Simulation summary

Crystal; Space group; Case; Functional; Remark; Result
an isolated pair of neutral Li and Cd atoms; -; lowest electronic state found, spin-unrestricted; scalar-relativistic r2SCAN; -; "spin-squared expectation value ⟨S²⟩ at 0.35 Å 0.76; spin-squared expectation value ⟨S²⟩ at 0.4 Å 0.76; spin-squared expectation value ⟨S²⟩ at 0.45 Å 0.76; spin-squared expectation value ⟨S²⟩ at 0.5 Å 0.76; spin-squared expectation value ⟨S²⟩ at 0.6 Å 0.76; spin-squared expectation value ⟨S²⟩ at 0.7 Å 0.76"
gaseous NbI5 in the saturated vapor over solid Nb2I10; -; molecular crystal, space group P-1, 1 formula unit per primitive cell; PBE0-D4//rev-vdW-DF2; "the same calculation in rev-vdW-DF2 missed its lab check on differences between like compounds; melting and decomposition are ignored; the crystal's vibrations may need more k-points"; mole fraction at the temperature giving a vapor pressure of 1 Torr 1
gas-phase dissociative ionization e⁻ + InCl(NMe2) → InCl + NMe2⁺ + 2 e⁻; -; -; B2GP-PLYP-D3(BJ)//ωB97X-D3(BJ); "not checked against measurements; a ground state's spin is unsure; the ion is taken intact, though it has a lower isomer"; Eth (thermochemical, 0 K) 9.34 eV
gas-phase dissociation InMe2(iBu) → InMe2 + iBu; -; -; B2GP-PLYP-D3(BJ)//ωB97X-D3(BJ); not checked against measurements; energy required to break the bond at T = 0 K 2.56 eV
wurtzite Al0.75Sc0.25N doped with Hf (6.25% of cation sites), charge-compensated by cation vacancies (2.08% of cation sites); -; (0001) film, in-plane biaxial strain +1%, a single quasi-random Al32Sc12Hf3N48 configuration; LDA; not checked against measurements; "ε11^S (static, ⊥ c) 9.96; static dielectric tensor component ε33 at fixed strain 16.85"
pristine Ru(0001) against a methylated amorphous SiO2 model of SiOCH bearing 2.8 Si-CH3 and 1.4 OH groups per nm²; -; "initial uptake of tricarbonyl(trimethylenemethane)ruthenium after the inhibitor benzenethiol (100 Pa; a layer with a one-molecule gap in each cell wherever it stays), precursor gas at 10 Pa"; transition-state theory on optB88-vdW//r2SCAN+rVV10 (no better than guessing on published processes); "r2SCAN+rVV10 missed its lab check on sticking probabilities; first steps on ideal surfaces, not a film's selectivity; one patch of a glass that a learned potential made; the limits are for a further step that takes 1 s or no time; the slab may have a lower form; this approach missed its lab check on selectivity; uptake on Ru(0001) may be too high; uptake on SiOCH may be too low"; "lower limit of the common logarithm of the Ru(0001)-to-SiOCH uptake-rate ratio at 250 °C 7.5; lower limit of the common logarithm of the Ru(0001)-to-SiOCH uptake-rate ratio at 350 °C 7.0; orders of magnitude by which uptake on Ru(0001) is faster than on SiOCH at 250 °C, upper limit 9.1; orders of magnitude by which uptake on Ru(0001) is faster than on SiOCH at 350 °C, upper limit 10.5"
clean Ru(0001) surface; -; "dichlorobis(cyclopentadienyl)hafnium adsorbed on a full inhibitor layer of bis(dimethylamino)dimethylsilane (bound by SiMe2(NMe2)2 → SiC6H17N2* + ½ H2; 1.9 per nm²), lateral cell area: 1.57 nm²"; optB88-vdW//r2SCAN+rVV10; not checked against measurements; adsorption energy for molecular (undissociated) adsorption, negative if favourable -0.81 eV
Si(100)(2×1) with 0.5 ML OH and 0.5 ML H paired on each dimer, with OH confined to one side of the row; -; "Cl atom (in ClMoO2; bonded to Mo) of the adsorbed product of the step O-H* + MoO2Cl2 → O-MoO2Cl* + HCl, surface concentration Γ = 0.85 nm⁻²"; r2SCAN+rVV10; the product may have lower forms; "length of the Cl–Mo bond 2.29 angstrom; perpendicular height above the outermost heavy atom of the adsorbate-free substrate 2.8 angstrom"
the gas-phase oxidative addition Pt(PF3)3 + Si2H6 → Pt(SiH3)2(PF3)3; -; -; PBE0-D3(BJ)//ωB97X-D3(BJ); "the same calculation in ωB97M-V missed its lab check on transition metals' reaction enthalpies; the path may end in a higher isomer of the product"; enthalpy of reaction at 298 K -96.1 kJ mol⁻¹
amorphous SiO2 surface with 4.1 OH groups per nm²; -; loss peak (mostly the O-H stretch of OH bonded to Si) in the infrared difference spectrum (after less before, reacting groups only, field normal to the surface, 20 cm-1 line width) of the step O-H* + SiMe3(NMe2) → O-SiMe2(NMe2)* + CH4, lateral cell size 1.5 nm²; r2SCAN+rVV10; "not checked against measurements; one small patch, and a learned potential made the glass; noisy force constants; the product may have lower forms"; IR int. loss (normalized per cell, height-matched single line) 60 km/mol
a-SiC:H (42 at.% H, Si40C44H60); -; one He atom, bottleneck of one cell, d(center–nearest atom) = 1.83 Å in the unperturbed host, guest–host d_min = 1.92 Å for He···H; r2SCAN+rVV10; "not checked against measurements; the glass is a bond-switching model"; "permeation activation energy EP (maximum along the most favorable pathway through the glass, measured from the free gas) 0.33 eV; bottleneck energy of the easiest diffusion path through the glass, relative to the most stable site 0.34 eV; ZPE correction to the permeation barrier 0.04 eV"
gas-phase DEA channel NiPr + e⁻ → CH3CHN⁻ + CH3; -; parent molecule: isopropylnitrene; B2GP-PLYP-D3(BJ)//ωB97X-D3(BJ); not checked against measurements; Eth (thermochemical, 0 K) 0.20 eV
wurtzite AlN alloyed with B at 8.33% of the cation sites; -; (0001) film, in-plane biaxial strain 0%, a single quasi-random Al44B4N48 configuration; PBEsol; not checked against measurements; "cell parameter a 3.069 angstrom; c-axis lattice parameter 4.914 angstrom"
one extra H2O molecule (intact or dissociated into two OH groups) in amorphous In-Ga-Zn-O (In:Ga:Zn = 5:1:6); -; -; r²SCAN; "a learned potential made the glass; not checked against measurements, and a related check on crystals missed"; standard deviation over sites beside voids of the energy as two hydroxyls less that as the whole molecule 0.37 eV
near-interface Ge dangling bond with three Ge back-bonds at SiO2/Ge(001); -; 0.7 Å into the Ge from interface 1, total charge +1, reaction: Ge-H + H on an anion → bare Ge + H2; HISS; "one path at one site in one model; not checked against measurements"; "TS energy vs. isolated DB⁰ + H2(g) + h⁺ at the Ge VBM 0.62 eV; FS energy vs. bare neutral DB, H2(g) and a hole at the Ge VB edge 0.23 eV"
reaction Mo((CH3)3CN)2(N(CH3)2)2* → Mo(CH3C(CH2)(CH3)N)((CH3)3CN)(N(CH3)2)2* + H* on Mo(111); -; -; harmonic transition-state theory on rev-vdW-DF2; this method missed its lab check on barriers; "200 °C forward rate constant, log10(k/s⁻¹) 8.7; 300 °C forward rate constant, log10(k/s⁻¹) 9.5; 400 °C forward rate constant, log10(k/s⁻¹) 10.0; base-10 logarithm of the per-site reverse rate constant in s⁻¹ at 300 °C and unit coverages 5.6; common logarithm of the reaction probability per molecule striking the surface from the gas at 300 °C 0.0"
Ir(acetylacetonato)3 on (111)-oriented Ir with predeposited Al at an areal density of 11.2 atoms/nm²; -; 1.61 nm² cell, acac: acetylacetonate; optB88-vdW//rev-vdW-DF2; "the same calculation in rev-vdW-DF2 missed its lab check on clean surfaces; the search may have missed a lower arrangement of the layer; it binds differently on the clean surface"; change in adsorption energy relative to the clean surface (positive = weaker binding) 1.41 eV
the aqueous cleavage of the Al-O bond of AlF2(H2O)-OAl(OH)2(H2O) (a cluster model of Al2O3) by water; -; 3 further explicit waters, in pure water, hydrolysis; LC-ωPBE-D3(BJ)/SMD//B3LYP-D4; "this method missed its lab check; the metal has fewer neighbors than in many solids, so may react far more easily than its film; the metal may hold too few waters; ωB97M-V's barriers on metals are below measured ones; forms with a further bridge, which can be much lower, were left out"; "free energy of activation ΔG_act (25 °C, max. rise from reactants or any prior minimum) 51.2 kJ mol⁻¹; log10 of the Eyring rate constant per bond (s⁻¹) in pure water at 25 °C 3.8"
amorphous oxide of In and Ga in the atomic ratio 2:1; -; "In atom (neighbours O at 2.08, 2.08, 2.14, 2.23 and 2.24 Å; nearest metal Ga at 2.93 Å; 4.87 Å from the defect) at an O vacancy (charge +1; the missing O was bonded to 4 In; nearest metals In at 2.1 Å, In at 2.2 Å, In at 2.3 Å, In at 2.7 Å and Ga at 3.6 Å)"; HSE06 on r2SCAN geometries; "a learned potential made the glass; this form is never the stable one in HSE06"; "s-orbital spin population in the atom's PAW sphere 0.003 electrons; atomic p spin population (PAW sphere) 0.002 electrons; d-orbital spin population in the atom's PAW sphere 0.000 electrons"
formation of [Fe(H3SiO4)(H2O)5]⁺ from [Fe(H2O)6]²⁺ and H3SiO4⁻ with release of H2O in aqueous solution; -; ligand, in any protonation state: silicate; PBE0-D3(BJ)/SMD//B3LYP-D4 with no outer waters; "the same calculation in ωB97M-V/SMD missed its lab check; the method's mean absolute error on like measurements is 8.8 log units"; log10 of the association constant at 25 °C 11.2
the aqueous equilibrium [IrCl(H2O)5]²⁺ ⇌ [IrCl(OH)(H2O)4]⁺ + H⁺; -; -; ωB97M-V/SMD//B3LYP-D4 with 12 explicit outer waters plus a DLPNO-CCSD(T) correction found without them; "the same calculation in ωB97M-V/SMD missed its lab check; the method's mean absolute error on like measurements is 1.9 log units"; −log₁₀ Ka (T = 25 °C) 3.3
NbSi2; P6222; B interstitial defect; r²SCAN; -; "defect relaxation volume (243-site supercell) 5.3 Å^3; shortest defect–Si distance 2.02 angstrom; Bader charge of the B defect atom -2.31 e"
one Fe atom on free-standing monolayer h-BN with a single N vacancy; -; where it lands from above; r2SCAN+rVV10; -; "QB(Fe) -0.10 e; Hirshfeld magnetic moment of Fe 1.42 Bohr magnetons; net spin moment 1 Bohr magnetons; minimum Fe–B distance 1.90 angstrom"
SrTiO3 (perovskite, 4 f.u. cell, 3 Ba in place of Sr); -; lowest arrangement found, (001) film at 0% biaxial strain, space group Pm; PBEsol; "not checked against measurements; for one orientation of the dopants"; "energy of the strained cell relative to the stress-free cell 0.1 meV per formula unit; average in-plane stress (tensile positive) -0.1 GPa"
a-InGaZnO (In:Ga:Zn = 1:2:1); -; "12 O atoms (those within 4 Å of the defect) at an O vacancy holding one H (charge -1; as H on metal; the missing O was bonded to 1 In, 2 Ga and 1 Zn; nearest metals Zn at 1.8 Å, In at 2.2 Å, Ga at 2.4 Å, Ga at 3.1 Å and Zn at 3.4 Å)"; r²SCAN; "not checked against measurements; a learned potential made the glass; it may ionize in a larger cell; metals trap two of the electrons, and in HSE06 such forms are almost never as stable as charge +1; without the cell's charged background, about 0.2 eV higher per unit of positive charge"; mean initial-state chemical shift in O 1s binding energy with respect to the same sites in the defect-free host 0.04 eV
otherwise clean Si(001)-2×1, with one Sn atom as the first atom's partner in its dimer; -; reaction Cl* + H* → HCl(g) (recombinative desorption) at neighbouring atoms of two dimers in one row (Si-Cl and Si-H), 2.36 nm² cell; HSE06-D3(BJ)//r2SCAN+rVV10; "r2SCAN+rVV10 missed its lab check on barriers; no saddle was found"; forward reaction barrier, Ea,fwd 2.63 eV
aqueous-phase [Ga(C2H8N2)(OH)(H2O)3]2+; -; "octahedral, singlet, ligand bound by 2 amine N; ligand, in any protonation state: ethylenediamine"; B3LYP-D4/C-PCM with no outer waters; -; "bond length r(O-H) at the H bearing the most positive charge 0.973 angstrom; zero-point energy 536.4 kJ mol⁻¹; coordination number of Ga 6"
reaction NF2Br(g) → NF2(g) + Br(g); -; -; CCSD(T)//ωB97X-D3(BJ); not checked against measurements; energy required to break the bond at T = 0 K 1.01 eV
CHCHCHCCH* → CHCHCCH* + CH* on the Ni/Si-terminated NiSi(010) surface (b < a < c); -; -; harmonic transition-state theory on rev-vdW-DF2; this method missed its lab check on barriers; "200 °C forward rate constant, log10(k/s⁻¹) -1.0; 300 °C forward rate constant, log10(k/s⁻¹) 1.5; 400 °C forward rate constant, log10(k/s⁻¹) 3.2; base-10 logarithm of the per-site reverse rate constant in s⁻¹ at 300 °C and unit coverages -1.4"
hydroxylated α-Al2O3(0001), with 15.3 bridging OH per nm²; -; "band of the O-H stretch of OH bonded to two Al (the lower in wavenumber of 2 such; 4 modes per cell) at the reacting site before the step O-H* + MoOCl4 → O-MoOCl3* + HCl, 1.4 nm² cell"; r2SCAN+rVV10; -; "⟨d⟩ of the stretching bonds 0.961 angstrom; longitudinal Cartesian force constant between the bonded atoms 49.2 eV/Å²"
gaseous Hf(NMe2)4; -; name: tetrakis(dimethylamido)hafnium (TDMAH); r2SCAN-D4//ωB97X-D3(BJ); not checked against measurements; "ionization energy without geometry relaxation 6.70 eV; adiabatic ionization energy (AIE) 6.57 eV"
the gas-phase dissociative ionization e⁻ + PdOCl → PdO⁺ + Cl + 2 e⁻; -; -; ωB97M-V//ωB97X-D3(BJ); not checked against measurements; Eth (thermochemical, 0 K) 11.75 eV